First-principles data

## bare Ru(0001), C atom (bonded to 2 H and 2 C, and to Ru of the surface) of intact adsorbed 3-hexyne, coverage 0.99 per nm²
r2SCAN on r2SCAN+rVV10 geometries results
ground-state Bader charge of C: 0.05 e
QTAIM charge of C in the presence of the core hole, including the hole's charge: -1.07 e
screening electrons gained by the adsorbate with the core hole (Bader count, which overstates charge transfer): 0.63

## pristine p(2×2)-reconstructed Si(100) with buckled dimers, C atom (bonded to H, N and C; one of 2 alike) of intact adsorbed pyridine, at a coverage of 0.85/nm²
r2SCAN on r2SCAN+rVV10 geometries results
remark: less sure, as electrons probably drifted into a level that the hole pulls down
QTAIM charge of C in the presence of the core hole, including the hole's charge: -0.76 e
screening electrons gained by the adsorbate with the core hole (Bader count, which overstates charge transfer): 0.57

## bare, unpassivated (10$\bar{1}$0) AlN, C atom (in C2H5O; bonded to 2 H, O and C) of reacted EtOH (split into C2H5O (on Al) and H (on N)), at a coverage of 1.08/nm²
r2SCAN on r2SCAN+rVV10 geometries results
remark: other products may be lower
ground-state Bader charge of C: 0.61 e
QTAIM charge of C in the presence of the core hole, including the hole's charge: -0.51 e
screening electrons gained by the adsorbate with the core hole (Bader count, which overstates charge transfer): 0.14

## p(2×1)-O/Mo(110) (0.5 ML, threefold hollow), C atom (bonded to 2 H, C and S) of intact adsorbed BuSH, at a coverage of 0.89/nm²
r2SCAN on r2SCAN+rVV10 geometries results
remark: at best metastable, as a reacted form is lower
ground-state Bader charge of C: -0.12 e
QTAIM charge of C in the presence of the core hole, including the hole's charge: -1.09 e
screening electrons gained by the adsorbate with the core hole (Bader count, which overstates charge transfer): 0.56

## HfO$_{2}$($\bar{1}$11) (monoclinic, hydroxylated, 2.3 terminal OH nm⁻² + 2.3 bridging OH nm⁻²), C atom (in C6H18N3Zr; bonded to 3 H and N; one of 6 alike) of the adsorbed product of the step O-H* + Zr(NMe2)4 → O-Zr(NMe2)3* + HNMe2, at a coverage of 0.76/nm²
r2SCAN on r2SCAN+rVV10 geometries results
remark: the product may have lower forms
ground-state Bader charge of C: 0.40 e
QTAIM charge of C in the presence of the core hole, including the hole's charge: -0.75 e
screening electrons gained by the adsorbate with the core hole (Bader count, which overstates charge transfer): 0.15
spread of the C 1s initial-state shifts across like atoms (highest minus lowest): 0.18 eV

## bare Co(0001), C atom (bonded to 3 H and C) of intact adsorbed acetic acid, coverage 1.19 per nm²
r2SCAN on r2SCAN+rVV10 geometries results
ground-state Bader charge of C: -0.02 e

## 4H-silicon carbide in P6$_{3}$mc, fluorine–vacancy complex ($\mathrm{F_{C}}$–$\mathrm{V_{C}}$), polytype 4H, defect charge +3, on two C sites with C–Si distances of 1.89 Å (×4) and 1.88–1.90 Å (×4), respectively
DFT (r2SCAN) results
remark: the vacancy's electrons may be shared out unevenly
Bader partial charge q on one carbon atom lying 4.6 Å from the defect center: -2.68 e

## bare C54-TiSi2(001), C atom (in C6H7; bonded to 3 C, and to Ti of the surface) of reacted Pt(MeCp)Me3 (split into C3H9Pt (on Si and Ti) and C6H7 (on Ti)), coverage 0.64 per nm²
r2SCAN on r2SCAN+rVV10 geometries results
remark: the thin slab distorts; the surface is metastable, as it has a lower form; other products may be lower
ground-state Bader charge of C: -0.16 e
QTAIM charge of C in the presence of the core hole, including the hole's charge: -1.25 e
screening electrons gained by the adsorbate with the core hole (Bader count, which overstates charge transfer): 0.66

## bare W(110), C atom (in CO; bonded to O, and to 3 W of the surface) of the adsorbed product of the step Ru(dmbd)(CO)3 → Ru(dmbd)(CO)2* + CO* (dmbd = 2,3-dimethylbutadiene), coverage 0.88 per nm²
r2SCAN on r2SCAN+rVV10 geometries results
remark: the product may have lower forms
ground-state Bader charge of C: 0.07 e
QTAIM charge of C in the presence of the core hole, including the hole's charge: -0.55 e
screening electrons gained by the adsorbate with the core hole (Bader count, which overstates charge transfer): 1.10

## hydroxyl-covered (0001) face of alpha-Al$_{2}$O$_{3}$ bearing 15.3 bridged OH groups per square nanometre, C atom (in C2H6Al; bonded to 3 H and Al; one of 2 alike) of the adsorbed product of the step O-SiMe3* + AlMe3 → O-AlMe2* + SiMe4 (earlier: SiMe3(NMe2) binds at O-H and loses NMe2 as HNMe2), at a coverage of 0.73/nm²
r2SCAN on r2SCAN+rVV10 geometries results
remark: the product may have lower forms
ground-state Bader charge of C: -0.70 e
QTAIM charge of C in the presence of the core hole, including the hole's charge: -1.35 e
screening electrons gained by the adsorbate with the core hole (Bader count, which overstates charge transfer): 0.10

## dehydrated amorphous SiO$_{2}$ with strained, exposed Si sites and 1.4 free OH/nm², C atom (bonded to 2 H and 2 C; one of 2 alike) of intact adsorbed BuNH2, at a coverage of 0.69/nm²
r2SCAN on r2SCAN+rVV10 geometries results
remark: one small patch, and a learned potential made the glass; the surface is metastable, as it has a lower form
ground-state Bader charge of C: 0.06 e
QTAIM charge of C in the presence of the core hole, including the hole's charge: -1.09 e
screening electrons gained by the adsorbate with the core hole (Bader count, which overstates charge transfer): 0.06
spread of the C 1s initial-state shifts across like atoms (highest minus lowest): 0.29 eV

## RhAl in Pm-3m, C trapped at a vacancy of Rh, C next to 4 Al and 1 Rh
DFT (r2SCAN) results
C Bader charge: -2.34 e
V$_{Bader}$(C): 15.1 Å^3

## bare RuAl(110), C atom (bonded to 3 H and N) of intact adsorbed MeNH2, coverage 1.00 per nm²
r2SCAN on r2SCAN+rVV10 geometries results
ground-state Bader charge of C: 0.32 e
QTAIM charge of C in the presence of the core hole, including the hole's charge: -0.81 e
screening electrons gained by the adsorbate with the core hole (Bader count, which overstates charge transfer): 0.39

## bare, unpassivated (100) TiN, C atom (in C3H8N; bonded to 3 H and N) of the adsorbed product of the step Hf(NEtMe)4 → Hf(NEtMe)3* + NEtMe*, at a coverage of 0.86/nm²
r2SCAN on r2SCAN+rVV10 geometries results
remark: the product may have lower forms
ground-state Bader charge of C: 0.36 e

## β-Si$_{3}$N$_{4}$ (0001) surface without adsorbates, C atom (in C2H5O; bonded to 2 H, O and C) of reacted EtOH (split into C2H5O (on Si) and H (on N)), at a coverage of 0.67/nm²
r2SCAN on r2SCAN+rVV10 geometries results
remark: the surface is metastable, as it has a lower form; other products may be lower
ground-state Bader charge of C: 0.49 e
QTAIM charge of C in the presence of the core hole, including the hole's charge: -0.55 e
screening electrons gained by the adsorbate with the core hole (Bader count, which overstates charge transfer): 0.13

## bare (111)-oriented iridium surface, C atom (bonded to 3 F and C; C-F 1.34 to 1.35 Å, C-C 1.52 Å) of intact adsorbed hexafluoroacetylacetone (enol), at a coverage of 0.98/nm²
r2SCAN on r2SCAN+rVV10 geometries results
ground-state Bader charge of C: 1.86 e
QTAIM charge of C in the presence of the core hole, including the hole's charge: 0.84 e
screening electrons gained by the adsorbate with the core hole (Bader count, which overstates charge transfer): 0.62